ramsdellite MnO2 [Pnma]; r2SCAN+U; modulus of elasticity in shear: 83 GPa; Young's modulus: 211 GPa
CaLaAg₂O₄ [P4/mmm], wavelength: 633, thickness: 10; GGA-PBEsol; redness (a*): -5; yellowness (b*): -13; C*: 14; solar absorptance of a flat surface: 60 %; luminous transmittance in daylight (10 nm film): 84 %; photon-energy span of the hyperbolic band: 1.31 eV
BeSiS₃ [C222₁]; HSE06; computed smallest valence-to-conduction band separation at the same k-point: 3.86 eV
LaCrOS₂(001) slab [Pnma]; r²SCAN; IP: 4.8 eV
Ti₃Ta₂V₄WO₂₀ [Cm]; r2SCAN+U; E_form: -2.9 eV atom⁻¹
Ag₂PdO₃(01-18) slab [R32]; r²SCAN; vacuum work function: 5.6 eV
Al3AsP2 [I-4m2], carriers: electrons; PBEsol, with HSE06's band energies; mobility of electrons along the most favourable axis, calculated with full matrix elements: 660 cm2/V·s; electron mobility perpendicular to the c axis in a tetragonal, trigonal or hexagonal crystal: 660 cm2/V·s; n-type weighted mobility μ_n(m_d*/m_0)^(3/2): 310 cm2/V·s; τ_m (electrons): 120 fs; magnitude of the Seebeck coefficient at an electron concentration of 10¹⁸ cm⁻³ in that model: 400 uV/K; DOS effective mass m*_d of electrons with HSE06 band energies: 0.63 m₀
LiZrRhSn [F-43m]; DD-r2SCANH with spin-orbit coupling; computed energy band gap: 1.8 eV
Ca₃Bi₂O₆ [P2₁/c], temperature: 300; Boltzmann equation in PET-MAD, on a structure that the potential relaxed and DFT didn't; average lattice thermal conductivity at 300 K from the Boltzmann transport equation with a machine-learned potential: 1.43 W/(m K); κ_ph at 300 K along the most thermally conductive direction, from the BTE using a machine learning potential (MLP): 1.59 W/(m K); phonon thermal conductivity κ_ph in the direction where it is lowest, from the Boltzmann equation with an ML potential at 300 K: 1.22 W/(m K); lattice thermal conductivity anisotropy ratio κ_max/κ_min at 300 K (BTE, machine-learned potential): 1.31; average isotopically pure lattice thermal conductivity at 300 K (BTE, machine-learning potential): 1.43 W/(m K); MLIP-BTE average phonon linewidth normalized by frequency at 300 K: 3.57 %
BiCu2O4 [Imma]; r2SCAN+U; E_form: -0.8 eV atom⁻¹
MgV2B6 [R-3m]; r²SCAN; ρ_calc: 4.34 g/cm³; energy relative to competing phases: -21 meV per atom; cohesive energy of the solid: 5.94 eV atom⁻¹; Fermi-level density of states: 0.11 per eV per atom
orthorhombic Sc₂Mo₃O₁₂(100) slab; r²SCAN; surface energy σ: 0.4 J/m2
CsBaP [Pnma]; r2SCAN+rVV10; E_form: -0.9 eV atom⁻¹
NaPrSnSe₃ [P3m1]; r2SCAN+rVV10; E_form: -1.4 eV atom⁻¹
La₂AsTe [R-3m]; r2SCAN+rVV10; E_form: -1.9 eV atom⁻¹
Al₂GeO₅ [Pnma], temperature: 300; Boltzmann equation in r2SCAN; isotropic average of the lattice thermal conductivity tensor at 300 K (Boltzmann transport, r2SCAN meta-GGA): 9.29 W/(m K); minimum over directions of the r2SCAN lattice thermal conductivity (LTC) at 300 K: 6.00 W/(m K); max/min LTC anisotropy at 300 K (DFT-r2SCAN + BTE): 2.31; r2SCAN BTE mode-averaged phonon linewidth normalized by frequency at 300 K: 1.55 %; off-diagonal fraction κ_OD/κ_L at 300 K (BTE, r2SCAN): 7.05 %
MnFe₃Si₄ [R3]; r²SCAN; magnetic moment per atom: 0.6 μB/atom
PaTcGe [P4/nmm]; r²SCAN; magnetic moment per atom: 0.0 μB/atom
Cu₂S [P4₃2₁2]; HSE06; computed smallest valence-to-conduction band separation at the same k-point: 1.56 eV; ρ_calc: 5.83 g/cm³; energy relative to competing phases: 20 meV per atom [experiment: density = 5.93 g/cm³ (tetragonal, quenched high-pressure form, specific gravity); Cu2S (γ): smallest direct gap = 1.7 eV (film, 300 K, transmission and reflection)]
Ba₂YbAl₂O₆ [R-3m]; HSE06; computed energy band gap: 0.9 eV
LiTlS [P4/nmm], temperature: 900, bands: hse06, doping: 19; Boltzmann transport at a constant relaxation time (r2SCAN's bands fitted to HSE06's, with spin-orbit coupling); Seebeck coefficient at 900 K and a hole concentration of 10¹⁹ cm⁻³ in the constant relaxation time approximation: 504 uV/K; hole conductivity effective mass at 900 K and a carrier concentration of 10¹⁹ cm⁻³: 0.88 m₀; N_v*K* (p-type, 10¹⁹ cm⁻³, 900 K): 2.6; power factor S²σ at optimal hole doping at 900 K for a relaxation time of 10 fs: 47.9 μW/(cm K²); best-axis power factor S²σ at optimal hole doping at 900 K for a relaxation time of 10 fs: 50.2 μW/(cm K²); peak σS² along the most favourable axis relative to σS² along the least favourable axis at equal p-type doping (900 K): 1.2
ScHfNb4 [P-3m1], (11-20) surface; GGA-PBEsol; surface energy σ: 2.0 J/m2
Rb2Mo3O9(SeO3) [P31c], (11-22) surface; r²SCAN (remark: perhaps lowered by a distortion); surface energy σ: 0.5 J/m2
YTe₃ [Cmcm]; r2SCAN+rVV10; bulk elastic modulus: 46 GPa